At the LDA+U level, orthorhombic ZrTi3O8 (#21) (under biaxial strain of +3% in the (010) plane, other dimensions fixed) shows a theoretical VBM–CBM gap of 2.43 eV. According to LDA, trigonal Hg3SeTe2 (#156) (-1.2% axial strain in the [0001] direction) has an energy relative to the unstrained structure of 0.832 meV per atom and a uniaxial stress (+ tensile, − compressive) of -0.688 GPa. According to PBEsol, monoclinic Pb3ZrTi2O9 (#6) has an a-axis length of 5.788 Å, a cell length b of 3.962 Å, a unit-cell parameter c of 8.933 Å, a ρ of 8.011 g/cm^3, a nearest-neighbor distance averaged over all atoms of 2.020 Å and a lattice angle β of the conventional cell of 105.5 degrees. At the PBE level, B2 TiRu ((111)-plane biaxial strain: +1.2%) (remark: without LO-TO splitting) shows a highest phonon wavenumber at q = 0 (without LO–TO splitting) of 221 cm⁻¹. According to r2SCAN, cubic V2Ru2O7 (#227) has a highest spin moment of any atom of 1.970 Bohr magnetons. At the PBE level, monoclinic Hf2TaS5Se (#8) ((001)-plane biaxial strain: +3%) shows an electronic DOS in a window of about ±0.2 eV centered on the Fermi energy of 0.312 states/eV per atom. According to r2SCAN, TaNbN2 (P-6m2) has an average volume per atom of 11.0 Å3/atom. At the B3LYP level, monoclinic SiCO4 (#4) shows a theoretical minimum direct energy gap of 8.949 eV.